Computed values

Within r2SCAN+rVV10, InZrCu4 in No. 216 is found to have an E_f of -0.17 eV atom⁻¹.
In experiments on KAlSiO4 (kaliophilite), the formation enthalpy is -2121.3 kJ/mol, or -3.1408 eV/atom (298 K). KAlSiO4 in No. 82 was studied in DFT (r2SCAN), where its E_f equals -3.05 eV atom⁻¹.
Fe4AlGa3Ge4 in No. 107 was studied in SevenNet-l3i5 (machine-learned potential), where its E_f equals -0.16 eV atom⁻¹.
MnCoIrSn in No. 47 was studied in DFT (PBEsol), where its E_f equals -0.04 eV atom⁻¹.
TaVIn in No. 74 was studied in rVV10 (remark: doubtful: it includes the strain energy of another functional's geometry), where its E_f equals 0.33 eV atom⁻¹.
Within rev-vdW-DF2, HfZrTi2P2 in No. 107 (remark: doubtful: it includes the strain energy of another functional's geometry) is found to have an E_f of -1.18 eV atom⁻¹.
Within DFT (r2SCAN), HfTa3Ga2N2 in P3m1 is found to have an E_f of -0.80 eV atom⁻¹.
Within PET-OMat-S+D3(BJ) (machine-learned potential), Cu2ZnI4 in No. 111 is found to have an E_f of -0.53 eV atom⁻¹.
Within hybrid DFT (HSE06), CsGeFBr2 in P21/m is found to have an E_f of -1.65 eV atom⁻¹.
Within DFT (PBEsol), Ba2CaMgN8 in No. 5 is found to have an E_f of -0.43 eV atom⁻¹.
Within SevenNet-l3i5 (machine-learned potential), TiMo2SiC4 in P3m1 (remark: doubtful: it relaxed to a cell whose proportions differ from the given one's by over 8%) is found to have an E_f of 0.12 eV atom⁻¹.
LuB2C2 in No. 127 was studied in DFT (r2SCAN), where its E_f equals -0.53 eV atom⁻¹.
Within r2SCAN+rVV10, Hf3TiRh4As4 in No. 215 is found to have an E_f of -1.05 eV atom⁻¹.
Within r2SCAN+D3(BJ)-ATM+SOC, Cd3Zn2Al in Cmmm is found to have an E_f of 0.15 eV atom⁻¹.
LaCoSi3 in No. 107 was studied in MS1 (remark: doubtful: it includes the strain energy of another functional's geometry), where its E_f equals -0.53 eV atom⁻¹.
TiNiB in No. 63 was studied in r2SCAN+rVV10, where its E_f equals -0.73 eV atom⁻¹.
Within DFT-LDA, MoWO6 in P-1 (remark: doubtful: it includes the strain energy of another functional's geometry) is found to have an E_f of -2.39 eV atom⁻¹.
Within hybrid DFT (HSE06), TiAgZnGa in No. 47 (remark: doubtful: it includes the strain energy of another functional's geometry) is found to have an E_f of -0.18 eV atom⁻¹.
Within DFT (r2SCAN), CsLiCdTe2 in I-4m2 is found to have an E_f of -1.08 eV atom⁻¹.
Zn4S2SeTe in R3m was studied in DFT (r2SCAN) (remark: doubtful: it includes the strain energy of another functional's geometry), where its E_f equals -0.48 eV atom⁻¹.
ScAgTe2 in No. 160 was studied in mBEEF, where its E_f equals -0.94 eV atom⁻¹.
Within PET-MAD-S 1.6 (machine-learned potential), LaMg6Al2 in No. 123 is found to have an E_f of -0.17 eV atom⁻¹.
Experimentally, GaSe (phase not stated) has a formation enthalpy of -35 kcal/mol (298 K, combustion calorimetry). GaSe in C2/m was studied in HSE06+D3(BJ), where its E_f equals -0.66 eV atom⁻¹.
Within DFT-LDA, In3Ga2Al2As7 in No. 160 is found to have an E_f of -0.31 eV atom⁻¹.
TiIn3 in No. 139 was studied in AM05, where its E_f equals -0.10 eV atom⁻¹.
Within SevenNet-0 (machine-learned potential), Mg3Nd in No. 225 is found to have an E_f of -0.10 eV atom⁻¹.
Rb2HgGeSe4 in No. 121 was studied in r2SCAN+SOC, where its E_f equals -0.84 eV atom⁻¹.
Within DFT (PBEsol), CoAuSn4 in No. 123 is found to have an E_f of -0.13 eV atom⁻¹.
Within PET-OMat-S (machine-learned potential), CdAl4As4Se in No. 160 is found to have an E_f of -0.50 eV atom⁻¹.
Mg2Zn3STe4 in No. 160 was studied in MACE-MPA-0 (machine-learned potential), where its E_f equals -0.73 eV atom⁻¹.
Within hybrid DFT (HSE06), BeCu2GeTe4 in No. 121 is found to have an E_f of -0.25 eV atom⁻¹.
TiNbSi in I4mm was studied in MACE-MPA-0 (machine-learned potential), where its E_f equals -0.47 eV atom⁻¹.